{"compound": "D019 Mn3Ge", "system": "-1.5% uniaxial strain parallel to [0001]", "method": "MACE-MPA-0 (machine-learned potential)", "energy relative to the unstrained cell [meV/atom]": 1.914, "uniaxial stress, positive in tension [GPa]": -3.492}
{"compound": "delta1-MoN", "system": "under +0.75% shear between [1-100] and [11-20]", "method": "MS2", "density of states within about 0.2 eV of the Fermi level [states/eV per atom]": 0.545, "mean Fermi velocity [10⁵ m/s]": 6.379}
{"compound": "Ga2AlBAs4", "space_group": "R3m", "method": "PET-OMAD-S (machine-learned potential)", "shear modulus (Hill average) [GPa]": 42.51, "Young's modulus (Hill average) [GPa]": 107.4, "elastic constant C11 [GPa]": 133.4, "elastic constant C12 [GPa]": 47.30, "elastic constant C13 [GPa]": 38.65, "elastic constant C33 [GPa]": 165.9}
{"compound": "Cs2RbTlCl4", "space_group": "I4/mmm", "method": "PET-OMAD-S (machine-learned potential)", "remark": "without LO-TO splitting", "highest zone-center phonon frequency [cm-1]": 136}